DFT results

Ni₈CuRhAl₁₀ (space group I4/mmm, tetragonal) | r2SCAN | density 6.265 g/cm³ | mean distance to the nearest neighbour 2.483 Å | lattice constant a 4.062 Å | lattice constant c 29.10 Å | mean distance from Rh to its 14 nearest neighbours 2.714 Å | mean distance from Cu to its 14 nearest neighbours 2.720 Å
CoNi₃Pt₄ (space group I4/mmm, tetragonal) | PBEsol | density 16.38 g/cm³ | mean distance to the nearest neighbour 2.609 Å | lattice constant a 5.357 Å | lattice constant c 7.176 Å | mean distance from Co to its 12 nearest neighbours 2.632 Å | mean distance from Ni to its 12 nearest neighbours 2.632 Å
Fe₄Pd₃Ni (space group I4/mmm, tetragonal) | PBEsol | density 9.880 g/cm³ | mean distance to the nearest neighbour 2.588 Å | mean distance from Fe to its 12 nearest neighbours 2.614 Å
YAlN₂ (space group P4/mmm, tetragonal) | HSE06 | density 5.007 g/cm³ | mean distance to the nearest neighbour 2.272 Å | mean distance from Y to its 6 nearest neighbours 2.285 Å | mean distance from Al to its 6 nearest neighbours 2.285 Å
VW₃Ir₄ (space group Imm2, orthorhombic) | r2SCAN | density 19.30 g/cm³ | mean distance to the nearest neighbour 2.626 Å | lattice constant a 5.567 Å | lattice constant b 6.658 Å | lattice constant c 6.366 Å | mean distance from V to its 11 nearest neighbours 2.716 Å
Ti₂TaNbRu₂Al₁₀ (space group I4/mmm, tetragonal) | r2SCAN | density 5.716 g/cm³ | mean distance to the nearest neighbour 2.690 Å | lattice constant a 5.387 Å | lattice constant c 16.85 Å | mean distance from Ta to its 12 nearest neighbours 2.822 Å | mean distance from Nb to its 12 nearest neighbours 2.826 Å
YScRhPd (space group Imm2, orthorhombic) | r2SCAN | density 7.516 g/cm³ | mean distance to the nearest neighbour 2.909 Å | mean distance from Sc to its 8 nearest neighbours 2.909 Å | mean distance from Y to its 8 nearest neighbours 2.909 Å
ordered Sn₀.₇₅Si₀.₂₅Se₂ (space group C222, orthorhombic) | r2SCAN | density 5.121 g/cm³ | mean distance to the nearest neighbour 2.479 Å | lattice constant a 7.803 Å | lattice constant b 10.79 Å | lattice constant c 7.829 Å | mean distance from Se to its nearest neighbour 2.479 Å
Cu3VSe2S2 (space group Cmm2) | r2SCAN | density 4.680 g/cm³ | mean distance to the nearest neighbour 2.267 Å | lattice constant a 7.618 Å | lattice constant b 7.888 Å | lattice constant c 5.476 Å | mean distance from Se to its 4 nearest neighbours 2.395 Å
BaHfAsPO8 (space group Cm) | HSE06 | density 4.905 g/cm³ | mean distance to the nearest neighbour 1.733 Å | lattice constant a 8.651 Å | lattice constant b 5.430 Å | lattice constant c 7.932 Å | β of the conventional cell 92.62 °
Ge₄Sn₄SeS₃Te₄ (space group Pm, monoclinic) | PBEsol | density 5.936 g/cm³ | mean distance to the nearest neighbour 2.801 Å | lattice constant a 7.157 Å | lattice constant b 4.131 Å | lattice constant c 13.93 Å | β of the conventional cell 99.87 °
NaLiAg₄Cl₆ (space group Cmmm, orthorhombic) | PBEsol | density 4.665 g/cm³ | mean distance to the nearest neighbour 2.669 Å | lattice constant a 5.430 Å | lattice constant b 16.29 Å | lattice constant c 5.426 Å | mean distance from Na to its 6 nearest neighbours 2.741 Å
Al₄CS₄ (space group Cmc2₁, orthorhombic) | HSE06 | density 2.321 g/cm³ | mean distance to the nearest neighbour 2.098 Å | lattice constant a 6.784 Å | lattice constant b 10.09 Å | lattice constant c 10.38 Å | mean distance from S to its 3 nearest neighbours 2.294 Å
Cd5Pb3S2Se2Te4 (space group Fmmm) | r2SCAN | density 7.208 g/cm³ | mean distance to the nearest neighbour 2.924 Å | lattice constant a 8.674 Å | lattice constant b 11.72 Å | lattice constant c 17.36 Å | mean distance from Pb to its 6 nearest neighbours 3.062 Å
CdSiSbAs (space group I2₁2₁2₁, orthorhombic) | HSE06 | density 5.190 g/cm³ | mean distance to the nearest neighbour 2.511 Å | lattice constant a 6.064 Å | lattice constant b 6.192 Å | lattice constant c 11.49 Å | mean distance from As to its 4 nearest neighbours 2.546 Å
ScNi₂Pt₂Au (space group Imm2, orthorhombic) | r2SCAN | density 13.88 g/cm³ | mean distance to the nearest neighbour 2.592 Å | lattice constant a 4.864 Å | lattice constant b 5.292 Å | lattice constant c 6.966 Å | mean distance from Ni to its 6 nearest neighbours 2.479 Å
Ir16NiPt (space group C2/m) | r2SCAN | density 21.78 g/cm³ | mean distance to the nearest neighbour 2.681 Å | lattice constant a 8.995 Å | lattice constant b 8.138 Å | lattice constant c 7.663 Å | β of the conventional cell 115.2 °
AlB3PSbAs2 (space group Cm) | r2SCAN | density 4.542 g/cm³ | mean distance to the nearest neighbour 2.129 Å | lattice constant a 11.83 Å | lattice constant b 7.097 Å | lattice constant c 8.634 Å | β of the conventional cell 133.1 °
Rh₃Ru₅ (space group P2/m, monoclinic) | r2SCAN | density 12.39 g/cm³ | mean distance to the nearest neighbour 2.669 Å | lattice constant a 4.654 Å | lattice constant b 2.676 Å | lattice constant c 8.899 Å | β of the conventional cell 100.1 °
Sr₄Mg₄Ga₃Sn (space group Pm, monoclinic) | r2SCAN | density 3.855 g/cm³ | mean distance to the nearest neighbour 3.044 Å | lattice constant a 8.040 Å | lattice constant b 4.785 Å | lattice constant c 8.685 Å | β of the conventional cell 90.60 °
Ag2BiSbF8 (space group I4/mmm) | r2SCAN | density 6.518 g/cm³ | mean distance to the nearest neighbour 2.361 Å | lattice constant a 5.531 Å | lattice constant c 11.63 Å | mean distance from Bi to its 8 nearest neighbours 2.378 Å | mean distance from Sb to its 8 nearest neighbours 2.321 Å
CaTi₂InGa₃ (space group Fmm2, orthorhombic) | r2SCAN | density 5.790 g/cm³ | mean distance to the nearest neighbour 2.787 Å | lattice constant a 5.389 Å | lattice constant b 10.03 Å | lattice constant c 9.759 Å | mean distance from Ga to its 11 nearest neighbours 2.944 Å
Zr₄FeCo₃ (space group I4/mmm, tetragonal) | r2SCAN | density 7.550 g/cm³ | mean distance to the nearest neighbour 2.769 Å | mean distance from Zr to its 8 nearest neighbours 2.774 Å
V2CoRu (space group P4/mmm) | r2SCAN | density 8.514 g/cm³ | mean distance to the nearest neighbour 2.551 Å | mean distance from Ru to its 8 nearest neighbours 2.551 Å | mean distance from Co to its 8 nearest neighbours 2.551 Å